HSE06 on r2SCAN+rVV10 geometries predicts that polar orthorhombic (Pca21) HfO2 with Gd on 3.12% of the cation sites and Ta on 3.12% of the cation sites (stress-free, one quasi-random Hf30GdTaO64 cell, uniform polarization reversal with the polar and spacer layers swapping roles) (remark: not checked against measurements; may be too low, as this method's own top may lie elsewhere; another path to the same state is lower) has a switching barrier of 40.5 meV per formula unit.
r2SCAN+rVV10 predicts that Ge-doped polar orthorhombic Hf0.5Zr0.5O2 (Pca2₁) with Ge on 9.38% of cation sites (stress-free, one quasi-random Zr15Hf14Ge3O64 cell, uniform polarization reversal with oxygen crossing the cation planes, through Pbcm) (remark: not checked against measurements) has a switching barrier of 175.3 meV per formula unit, an energy of the reversed state relative to the start, with the dopants left in place of -0.9 meV per formula unit and a spontaneous polarization (half the charge switched along c) of 82.5 μC/cm².
r2SCAN+rVV10 gives Ge-doped polar orthorhombic ZrO2 (Pca2₁) with Ge on 6.25% of cation sites ((001) film at -1% biaxial strain, one quasi-random Zr30Ge2O64 cell, uniform polarization reversal through the tetragonal structure) (remark: not checked against measurements) a switching barrier of 24.6 meV per formula unit, an energy of the reversed state relative to the start, with the dopants left in place of 10.5 meV per formula unit and a spontaneous polarization (half the charge switched along c) of 47.6 μC/cm².
r2SCAN+rVV10 predicts that scandium-doped wurtzite AlN (45.8% of cation sites) (stress-free, one quasi-random Al26Sc22N48 cell, uniform polarization reversal through the layered hexagonal structure) (remark: not checked against measurements) has a switching barrier of 28.0 meV per formula unit and an energy of the reversed state relative to the start, with the dopants left in place of -2.4 meV per formula unit.
LDA gives wz-GaN:Sr,Ti with 8.33% Sr and 8.33% Ti as percentages of all cation sites (stress-free, one quasi-random Ga40Sr4Ti4N48 cell, uniform polarization reversal through the layered hexagonal structure) (remark: not checked against measurements) a switching barrier of 376.5 meV per formula unit, an energy of the reversed state relative to the start, with the dopants left in place of 13.2 meV per formula unit and a spontaneous polarization (half the charge switched along c) of 129.1 μC/cm².
HSE06 on r2SCAN+rVV10 geometries predicts that polar o-ZrO2 with 12.5% of the cations replaced by Fe and 3.12% of the O sites left vacant as compensation (stress-free, one quasi-random Zr28Fe4O62 cell, uniform polarization reversal with the polar and spacer layers swapping roles) (remark: not checked against measurements) has a switching barrier of 61.8 meV per formula unit.
PBEsol predicts that wurtzite AlN with Lu on 41.7% of the cation sites (stress-free, one quasi-random Al28Lu20N48 cell, lowest unconstrained path found for polarization reversal in 48 formula units) (remark: not checked against measurements) has a switching barrier of 48.9 meV per formula unit.
r²SCAN predicts that indium-doped wurtzite AlN (33.3% of cation sites) (stress-free, one quasi-random Al32In16N48 cell, uniform polarization reversal through the layered hexagonal structure) (remark: not checked against measurements) has a switching barrier of 355.7 meV per formula unit, an energy of the reversed state relative to the start, with the dopants left in place of -0.2 meV per formula unit and a spontaneous polarization (half the charge switched along c) of 125.3 μC/cm².
r²SCAN predicts that wurtzite Al0.67Sc0.33N with Ga on 8.33% of the cation sites ((0001) film at -1% biaxial strain, one quasi-random Al28Sc16Ga4N48 cell, lowest unconstrained path found for polarization reversal in 48 formula units) (remark: not checked against measurements) has a switching barrier of 69.8 meV per formula unit.
r²SCAN gives Pca2_1 HfO2:(La,Gd) with 3.12% La and 3.12% Gd on the cation sublattice and 1.56% charge-compensating V_O on the O sublattice (stress-free, one quasi-random Hf30LaGdO63 cell, uniform polarization reversal through the tetragonal structure) (remark: not checked against measurements; the tetragonal structure is distorted) a switching barrier of 64.4 meV per formula unit, an energy of the reversed state relative to the start, with the dopants left in place of 31.3 meV per formula unit and a spontaneous polarization (half the charge switched along c) of 46.9 μC/cm².
r²SCAN predicts that Ti-doped polar orthorhombic ZrO2 (Pca2₁) with Ti on 12.5% of cation sites (stress-free, one quasi-random Zr28Ti4O64 cell, uniform polarization reversal with oxygen crossing the cation planes, through Pbcm) (remark: not checked against measurements) has a switching barrier of 116.3 meV per formula unit, an energy of the reversed state relative to the start, with the dopants left in place of 0.2 meV per formula unit and a spontaneous polarization (half the charge switched along c) of 76.7 μC/cm².
HSE06 on r2SCAN+rVV10 geometries predicts that wurtzite GaN with 12.5% Zn on the cation sublattice compensated by V_N on 4.17% of N sites (stress-free, one quasi-random Ga42Zn6N46 cell, lowest unconstrained path found for polarization reversal in 48 formula units) (remark: not checked against measurements) has a switching barrier of 94.5 meV per formula unit.
PBEsol gives polar orthorhombic ZrO2 (space group Pca2₁) ((111) film at +3% biaxial strain, lowest unconstrained path found for polarization reversal in 32 formula units) (remark: not checked against measurements) a switching barrier of 10.6 meV per formula unit.
HSE06 on r2SCAN+rVV10 geometries predicts that polar o-HfO2 with 18.8% of the cations replaced by Fe and 4.69% of the O sites left vacant as compensation (stress-free, one quasi-random Hf26Fe6O61 cell, uniform polarization reversal with oxygen crossing the cation planes, through Pbcm) (remark: not checked against measurements; an electronic state is unsure) has a switching barrier of 191.1 meV per formula unit.
r²SCAN predicts that polar o-ZrO2 with 6.25% of the cations replaced by Sc and 1.56% of the O sites left vacant as compensation ((001) film at -2% biaxial strain, one quasi-random Zr30Sc2O63 cell, uniform polarization reversal with oxygen crossing the cation planes, through Pbcm) (remark: not checked against measurements) has a switching barrier of 129.0 meV per formula unit, an energy of the reversed state relative to the start, with the dopants left in place of 1.4 meV per formula unit and a spontaneous polarization (half the charge switched along c) of 65.8 μC/cm².
LDA gives wurtzite Al0.67Sc0.33N with Mg on 2.08% of the cation sites and O on 2.08% of the anion sites (stress-free, one quasi-random Al31Sc16MgN47O cell, uniform polarization reversal through the layered hexagonal structure) (remark: not checked against measurements) a switching barrier of 43.9 meV per formula unit and an energy of the reversed state relative to the start, with the dopants left in place of 4.7 meV per formula unit.
r²SCAN predicts that polar o-Hf0.5Zr0.5O2 with 6.25% of the cations replaced by Al and 1.56% of the O sites left vacant as compensation (stress-free, one quasi-random Hf15Zr15Al2O63 cell, uniform polarization reversal with the polar and spacer layers swapping roles) (remark: not checked against measurements) has a switching barrier of 40.9 meV per formula unit, an energy of the reversed state relative to the start, with the dopants left in place of 22.9 meV per formula unit and a spontaneous polarization (half the charge switched along c) of 40.6 μC/cm².
HSE06 on r2SCAN+rVV10 geometries predicts that Pca2_1 Hf0.5Zr0.5O2:(Al,Si) with 6.25% Al and 3.12% Si on the cation sublattice and 1.56% charge-compensating V_O on the O sublattice (stress-free, one quasi-random Zr15Hf14Al2SiO63 cell, uniform polarization reversal with the polar and spacer layers swapping roles) (remark: not checked against measurements; the polar phase is strongly distorted) has a switching barrier of 25.5 meV per formula unit.
PBEsol gives wurtzite GaN with In on 4.17% of the cation sites (stress-free, one quasi-random Ga46In2N48 cell, lowest unconstrained path found for polarization reversal in 48 formula units) (remark: not checked against measurements) a switching barrier of 111.7 meV per formula unit.
r²SCAN predicts that wz-GaN:Mg,Si with 16.7% Mg and 16.7% Si as percentages of all cation sites (stress-free, one quasi-random Ga32Mg8Si8N48 cell, lowest unconstrained path found for polarization reversal in 48 formula units) (remark: not checked against measurements) has a switching barrier of 98.2 meV per formula unit.
PBEsol gives polar o-HfO2 with 3.12% of the cations replaced by Mg and 1.56% of the O sites left vacant as compensation ((111) film at -1% biaxial strain, one quasi-random Hf31MgO63 cell, uniform polarization reversal with the polar and spacer layers swapping roles) (remark: not checked against measurements; another path to the same state is lower) a switching barrier of 77.6 meV per formula unit.
HSE06 on r2SCAN+rVV10 geometries predicts that polar o-HfO2 with 3.12% of the cations replaced by Pb and 1.56% of the O sites left vacant as compensation (stress-free, one quasi-random Hf31PbO63 cell, uniform polarization reversal through the tetragonal structure) (remark: not checked against measurements; the tetragonal structure is no minimum here, so the path may pass by others) has a switching barrier of 78.1 meV per formula unit.
r²SCAN predicts that lanthanum-doped wurtzite GaN (8.33% of cation sites) ((0001) film at -1% biaxial strain, one quasi-random Ga44La4N48 cell, lowest unconstrained path found for polarization reversal in 48 formula units) (remark: not checked against measurements) has a switching barrier of 81.6 meV per formula unit.
LDA gives beryllium-doped wurtzite Zn0.67Mg0.33O (8.33% of cation sites) (stress-free, one quasi-random Zn28Mg16Be4O48 cell, lowest unconstrained path found for polarization reversal in 48 formula units) (remark: not checked against measurements) a switching barrier of 52.4 meV per formula unit.